Calculated properties

Q: What does HSE06 with spin-orbit coupling where it matters, over all directions give for LuBiO₃ [R3c, rhombohedral]?
A: The electron effective mass is 0.90 m_e.